Calculated properties

Compound, Symmetry, Case, Theory, Theoretical energy band gap [eV], measured
Sn4Te3Se, Pm-3m, -, optB88-vdW, 0.00, -
MnNi6Al, P4/mmm, -, DFT-PBEsol, 0.00, -
Ba4BiO6, R-3c, (10-10) in-plane biaxial strain of +2.4%, optPBE-vdW, 0.00, -
KAsHf2O6, Amm2, at 6 GPa, HSE06@PBE, 5.14, -
CaZn3In, I4mm, (100) in-plane biaxial strain of -2%, DFT-r2SCAN, 0.00, -
In3Al2N4Sb, R3m, under 4.5 GPa pressure, DFT-PBEsol, 0.00, -
Mn2Ta2CSi2, I4/mmm, -, HSEsol, 0.00, -
Ti5Co4Al, P4/mmm, (110) in-plane biaxial strain of -3%, DFT-PBEsol, 0.00, -
tetragonal strontium stannate, -, -, DFT-PBEsol, 1.91, "SrSnO3 (Pnma): optical gap 3.88 eV (298 K, direct allowed, undoped sample, UV-visible absorption)"
MgCd2F6, P-31m, in the MgZn2F6 lattice, DFT-HSE06, 6.25, -
BaHf4O9, Pmmn, -, GW (G0W0 from PBE), 5.83, -
demicheleite-(Br) (bismuth sulfobromide), Pnma, (010) in-plane biaxial strain of +3.6%, HSE06@PBE, 2.78, "unstrained BiSBr (SbSI type, Pnma): band gap 1.88 eV"